We ran HSE06 on CuNiP₂ in P3̄m1, no. 164 and found that its B0 is 133 GPa.

We ran PBE0 on H₄S₃SeSr₂ in Cm, no. 8 and found that its calculated VBM–CBM gap is 5.04 eV.

We ran PET-OMAD-S (machine-learned potential) on InGa3Al2Sb6 in Pmm2 and found that its elastic Debye temperature θD is 238.7 K.

We ran PET-OMat-S (machine-learned potential) on Al₉CuTi₂ in P3̄m1, no. 164 and found that its Voigt–Reuss–Hill shear modulus is 48.92 GPa, its Young's modulus E in the Hill approximation is 125.8 GPa, its elastic constant C11 is 177.4 GPa, its elastic constant C12 is 62.46 GPa, its elastic constant C13 is 62.24 GPa and its elastic constant C33 is 152.4 GPa.

We ran PBEsol on Ag₅Sn in P6̄2m, no. 189 (+1% biaxial strain in the (0001) plane) (remark: doubtful) and found that its elastic strain energy is 1.992 meV per atom.

When BaLiP in P4/nmm, no. 129 is calculated with SevenNet-l3i5 (machine-learned potential), the Voigt–Reuss–Hill shear modulus is 23.37 GPa, the Young's modulus E in the Hill approximation is 57.57 GPa, the elastic constant C11 is 73.57 GPa, the elastic constant C12 is 15.54 GPa, the elastic constant C13 is 23.31 GPa and the elastic constant C33 is 52.14 GPa.

We ran r²SCAN on As₂Fr₄Zn in R3̄m, no. 166 (on the lattice of Fr4ZnP2) (remark: without LO-TO splitting) and found that its highest-frequency Γ mode without LO–TO splitting is 334 cm-1.

We ran Hartree-Fock on GeK₂Mg₃P₄ in C222, no. 21 and found that its calculated Eg^dir is 7.505 eV.

When SrCa2O3 in P-3m1 is calculated with LDA, the B0 is 119 GPa.

When CdHgZn2S4 in P-42m is calculated with PET-OMAD-S (machine-learned potential), the V/N is 21.9 Å³ per atom.

When SiTi in P2₁/m, no. 11 is calculated with LDA, the DOS within ~0.4 eV of EF is 0.437 states/eV per atom.

When AlN₃Sc₂ in P3̄m1, no. 164 (-0.5% biaxial strain in the (0001) plane) is calculated with r²SCAN, the V/N is 10.3 Å³ per atom.

When Al₂NP in P3m1, no. 156 (-0.8% biaxial strain in the (11-20) plane) is calculated with GAM (remark: without LO-TO splitting), the highest-frequency Γ mode without LO–TO splitting is 639 cm-1.

We ran r²SCAN on AlMg₆Sn in P4/mmm, no. 123 and found that its ΔEf is -0.06 eV per atom.

When BePbS₂ in Pmc2₁, no. 26 is calculated with PBEsol+U, the effective mass of electrons is 0.53 m0.

We ran PBEsol on F₅Fr₂Rh in P4/mmm, no. 123 and found that its DOS within ~0.2 eV of EF is 0.824 states/eV per atom, its spin polarization around the Fermi energy is -16.21 %, its Voigt–Reuss–Hill shear modulus is 12.81 GPa, its Young's modulus E in the Hill approximation is 32.76 GPa, its elastic constant C11 is 34.30 GPa and its elastic constant C12 is 10.02 GPa.